Calculated properties

TiMnTe4 in P-3m1 by rev-vdW-DF2 -> density of states within about 0.2 eV of the Fermi level 0.608 states/eV per atom, spin polarisation near the Fermi level -24.06 %, largest spin moment on one atom 2.776 μB
Ta2WN3 in P-6 by PET-OMat-S (machine-learned potential) -> volume 11.3 Å³/atom
Rb2Sb2SSe3 in P1 by DFT-r2SCAN -> volume 36.1 Å³/atom
Ag4CdHgSn2S4Se4 in P1, at 2 GPa by DFT-PBEsol -> volume 24.6 Å³/atom